Compound	System	Method	Closest approach of the molecule's C to any surface Ru atom [Å]	Closest approach of the molecule's O to any surface Ru atom [Å]	Closest approach of the molecule's H to any surface Ru atom [Å]	Maximum C-H bond elongation upon adsorption [%]	Q_Bader(adsorbate) [e]
clean Ru(0001) surface	acetylacetone (enol) adsorbed, slab cell with a surface area of 1.01 nm²	r2SCAN+rVV10	2.18	2.11	1.83	9	-0.60